First-principles data

The reaction N-H* + MoCl5 → N-MoCl4* + HCl at a full inhibitor layer of phenol (bound by phenol → C6H5O* + H*; 1.7 per nm²), less one molecule per cell, on amorphous Si3N4 with 4.3 NH2 and 4.3 NH per 100 Å² of surface (1.16 nm² cell, gas at 10 Pa) was studied in transition-state theory on optB88-vdW//r²SCAN+rVV10 (remark: not checked against measurements; its edge-sharing tetrahedra may be unusually reactive; one patch of a glass that a learned potential made; the slab has a lower form; with estimated vibrations), where its log10 of the reverse rate constant in s⁻¹ (400 °C) equals 9.5 and its log10 of the reaction probability per collision (400 °C) equals 0.0.
The reaction C2H5S* → C2H5* + S* at a full inhibitor layer of ethanethiol (bound by EtSH → C2H5S* + ½ H2; 5.9 per nm²) on bare Mo(110) slab (1.54 nm² cell) was studied in transition-state theory on r²SCAN+rVV10 (remark: this method missed its lab check on layers' densities and losses; the products may lie far above their lowest places; with estimated vibrations), where its log10 of the reverse rate constant in s⁻¹ (250 °C) equals 8.5.
Within transition-state theory on ωB97M-V//r²SCAN+rVV10, the reaction O-H* + ZnEt2 → O-ZnEt* + C2H6 (ZnEt2 = diethylzinc) at a full inhibitor layer of aniline (bound by aniline + OH* → C6H6N* + H2O; 4.5 per nm²), less one molecule per cell, on amorphous Al2O3 surface with an OH density of 7.2 nm⁻² (1.11 nm² cell, gas at 10 Pa) (remark: not checked against measurements; one patch of a glass that a learned potential made; the slab has a lower form; with estimated vibrations) is found to have a log10 of the reverse rate constant in s⁻¹ (250 °C) of -4.4 and a log10 of the reaction probability per collision (250 °C) of -8.7.
The reaction Ru(acac)2(CO)2 → Ru(acac)(CO)2* + acac* (Ru(acac)2(CO)2 = bis(acetylacetonato)dicarbonylruthenium) on bare Cu(111) slab (1.48 nm² cell, gas at 10 Pa) was studied in transition-state theory on rev-vdW-DF2//r²SCAN+rVV10 (remark: this method missed its lab check on sticking probabilities; a higher saddle may lie on the way), where its log10 of the reverse rate constant in s⁻¹ (250 °C) equals 8.6.
Within transition-state theory on r²SCAN+rVV10, the reaction MoH(C5H5)2* + H2 → MoH2(C5H5)2* + H* (with that H on an atom that held the fragment) on TiN(111), with a full layer of O in the places of the next N, and H on one O in three, carrying the product of O-H* + MoCp2H2 → O-MoH(C5H5)2* + H2 (0.93 nm² cell, gas at 10 Pa) (remark: not checked against measurements; a product has no bond to the surface, and might desorb; a structure isn't fully relaxed; other bonds change too; the precursor's own reaction is doubtful; the reference surface relaxed to a lower form) is found to have a log10 of the reverse rate constant in s⁻¹ (250 °C) of -11.1.
Within transition-state theory on r²SCAN+rVV10, the reaction Ru(tmm)(CO)3 → Ru(tmm)(CO)2* + CO (Ru(tmm)(CO)3 = tricarbonyl(trimethylenemethane)ruthenium) on pristine amorphous HfO2 (1.19 nm² cell, gas at 10 Pa) (remark: this method missed its lab check on sticking probabilities; one patch of a glass that a learned potential made) is found to have a log10 of the reverse rate constant in s⁻¹ (250 °C) of 5.2 and a log10 of the reaction probability per collision (250 °C) of -7.0.
The reaction CH3O3S* → CH3O2S* + O* at a full inhibitor layer of methanesulfonic acid (bound by MeSO3H → CH3SO3* + ½ H2; 6.1 per nm²) on bare W(110) slab (1.48 nm² cell) was studied in transition-state theory on rev-vdW-DF2//r²SCAN+rVV10 (remark: r2SCAN+rVV10 missed its lab check on layers' densities and losses; the products may lie far above their lowest places; with estimated vibrations), where its log10 of the reverse rate constant in s⁻¹ (250 °C) equals -7.9.
Within transition-state theory on ωB97M-V//r²SCAN+rVV10, the reaction MoOF3* + H2 → MoHOF2* + HF on hydroxylated monoclinic ZrO2(-111) slab with 4.5 bridging OH groups per square nanometre, bearing the O-H* + MoOF4 → O-MoOF3* + HF product (1.33 nm² cell, gas at 10 Pa) (remark: not checked against measurements; the saddle may be that of another motion) is found to have a log10 of the reverse rate constant in s⁻¹ (250 °C) of 10.3 and a log10 of the reaction probability per collision (250 °C) of -14.8.
Within transition-state theory on rev-vdW-DF2//r²SCAN+rVV10, the reaction MoCl5 → MoCl4* + Cl* at a full inhibitor layer of 3-hexyne (bound by hexyne + H* → C6H11*; 2.8 per nm²) on wurtzite CoO(0001) with 5.7 bridging OH per nm² (a model of cobalt's native oxide) (1.40 nm² cell, gas at 10 Pa) (remark: not checked against measurements; from a constrained structure, not a true saddle; its electronic state is in doubt; this method nearly closes the oxide's gap; with estimated vibrations) is found to have a log10 of the reverse rate constant in s⁻¹ (400 °C) of 4.6.
The reaction O-H* + HfCl4 → O-HfCl3* + HCl at a full inhibitor layer of (dimethylamino)trimethylsilane (bound by SiMe3(NMe2) + H* → SiC3H9* + C2H7N; 2.5 per nm²) on α-cristobalite SiO2(101) with 4.9 single silanols per nm² (1.63 nm² cell, gas at 10 Pa) was studied in transition-state theory on rev-vdW-DF2//r²SCAN+rVV10 (remark: not checked against measurements; from a constrained structure, not a true saddle; the true top may be higher; with estimated vibrations), where its log10 of the reverse rate constant in s⁻¹ (250 °C) equals 12.2.
The reaction C4H9S* → C4H9* + S* at a full inhibitor layer of butanethiol (bound by BuSH → C4H9S* + ½ H2; 6.1 per nm²) on bare Co(0001) slab (1.47 nm² cell) was studied in transition-state theory on r²SCAN+rVV10 (remark: this method missed its lab check on layers' densities and losses; other bonds change too; the products may lie far above their lowest places; with estimated vibrations), where its log10 of the reverse rate constant in s⁻¹ (250 °C) equals 12.1.
The reaction RuO4 → RuO3* + O* at a full inhibitor layer of butyltrihydroxysilane (bound by Si(nBu)(OH)3 → SiC4H11O3* + ½ H2; 5.1 per nm²) on bare Ru(0001) slab (1.57 nm² cell, gas at 10 Pa) was studied in transition-state theory on rev-vdW-DF2//r²SCAN+rVV10 (remark: not checked against measurements; from a constrained structure, not a true saddle; other bonds change too; with estimated vibrations), where its log10 of the reverse rate constant in s⁻¹ (250 °C) equals 0.8.
Within transition-state theory on optB88-vdW//r²SCAN+rVV10, the reaction N-H* + MoO2Cl2 → N-MoO2Cl* + HCl on θ-TaN(0001), with a full layer of NH in the places of the next N (0.89 nm² cell, gas at 10 Pa) (remark: r2SCAN+rVV10 missed its lab check on sticking probabilities; a structure isn't fully relaxed; its electronic state is in doubt; with estimated vibrations) is found to have a log10 of the reverse rate constant in s⁻¹ (250 °C) of -1.4.
The reaction O-H* + Hf(NMe2)4 → O-Hf(NMe2)3* + HNMe2 (Hf(NMe2)4 = tetrakis(dimethylamido)hafnium) at a full inhibitor layer of 3-hexyne (bound by hexyne + H* → C6H11*; 2.7 per nm²), less one molecule per cell, on amorphous MoO3 surface bearing 4.1 OH groups per square nanometer, a model of the native oxide on Mo metal (1.46 nm² cell, gas at 10 Pa) was studied in transition-state theory on rev-vdW-DF2//r²SCAN+rVV10 (remark: not checked against measurements; a surface atom is drawn up, over an unknown barrier; from a constrained structure, not a true saddle; one patch of a glass that a learned potential made; with estimated vibrations), where its log10 of the reverse rate constant in s⁻¹ (250 °C) equals 7.6 and its log10 of the reaction probability per collision (250 °C) equals 0.0.
Within transition-state theory on HSE06-D3(BJ)//r²SCAN+rVV10, the reaction N-H* + MoO2Cl2 → N-MoO2Cl* + HCl on 2×1 reconstruction of Si(100) with one NH2 and one H coadsorbed on each dimer and NH2 at the same end of every dimer in a row (1.18 nm² cell, gas at 10 Pa) (remark: r2SCAN+rVV10 missed its lab check on sticking probabilities; the adsorbed by-product has given its proton to another atom) is found to have a log10 of the reverse rate constant in s⁻¹ (250 °C) of 9.9.
The reaction O-H* + Hf(NEtMe)4 → O-Hf(NEtMe)3* + HNEtMe (Hf(NEtMe)4 = tetrakis(ethylmethylamido)hafnium) on wurtzite-phase ZnO(0001) hydroxylated to a coverage of 5.6 bridge-bonded OH per nm² (1.08 nm² cell, gas at 10 Pa) was studied in transition-state theory on HSE06-D3(BJ)//r²SCAN+rVV10 (remark: r2SCAN+rVV10 missed its lab check on sticking probabilities; crowded by its periodic images; other bonds change too; the polar slab has an unscreened field; with estimated vibrations), where its log10 of the reverse rate constant in s⁻¹ (250 °C) equals 5.7 and its log10 of the reaction probability per collision (250 °C) equals 0.0.
Within transition-state theory on rev-vdW-DF2//r²SCAN+rVV10, the reaction Ru(acac)2(CO)2 → C12H13O6Ru* + H* (by C-H scission; Ru(acac)2(CO)2 = bis(acetylacetonato)dicarbonylruthenium) on bare Pt(111) slab (1.67 nm² cell, gas at 10 Pa) (remark: this method missed its lab check on sticking probabilities) is found to have a log10 of the reverse rate constant in s⁻¹ (250 °C) of 3.4.
The reaction O-H* + RuCp2 → O-Ru(C5H5)* + CpH (RuCp2 = bis(cyclopentadienyl)ruthenium) on rutile SnO2(110) bearing 4.7 on-top (terminal) OH and 4.7 bridging OH per square nanometre (1.29 nm² cell, gas at 10 Pa) was studied in transition-state theory on HSE06-D3(BJ)//r²SCAN+rVV10 (remark: r2SCAN+rVV10 missed its lab check on sticking probabilities; other bonds change too; sensitive to the slab's thickness), where its log10 of the reverse rate constant in s⁻¹ (250 °C) equals 9.5 and its log10 of the reaction probability per collision (250 °C) equals -17.6.
Within transition-state theory on r²SCAN+rVV10, the reaction [C2H5O]* + MoCl5 → Cl* + [C2H5O]MoCl4 at a full inhibitor layer of ethanol (bound by EtOH + OH* → C2H5O* + H2O; 4.7 per nm²), less one molecule per cell, on amorphous Ta2O5 surface with an OH density of 4.7 nm⁻² (1.27 nm² cell, gas at 10 Pa) (remark: not checked against measurements; from a constrained structure, not a true saddle; in the adsorbed product the ligand only bridges to the surface; one patch of a glass that a learned potential made; the slab has a lower form; the top may be a constrained point on the way into the layer; with estimated vibrations) is found to have a log10 of the reverse rate constant in s⁻¹ (400 °C) of 4.0.
The reaction Si-H* + MoF6 → Si-F* + MoHF5 on hydrogen-terminated 4H-SiC(0001) surface with one H bonded to each topmost Si (0.98 nm² cell, gas at 10 Pa) was studied in transition-state theory on optB88-vdW//r²SCAN+rVV10 (remark: r2SCAN+rVV10 missed its lab check on sticking probabilities; on the hexagonally stacked one of this polytype's two terraces), where its log10 of the reverse rate constant in s⁻¹ (250 °C) equals -1.8 and its log10 of the reaction probability per collision (250 °C) equals -15.0.
The reaction N-H* + MoCl5 → N-MoCl4* + HCl on amorphous Si2N2O with 1.7 NH2, 3.4 OH and 3.4 NH per nm² (1.18 nm² cell, gas at 10 Pa) was studied in transition-state theory on optB88-vdW//r²SCAN+rVV10 (remark: r2SCAN+rVV10 missed its lab check on sticking probabilities; its edge-sharing tetrahedra may be unusually reactive; one patch of a glass that a learned potential made; the adsorbed by-product has given its proton to another atom; the slab has a lower form; with estimated vibrations), where its log10 of the reverse rate constant in s⁻¹ (250 °C) equals 1.9.